Computed values

Task: estimate the r2SCAN+rVV10 result for RbLiReBr6 (P-31c).
Answer: volume 33.0 A^3/atom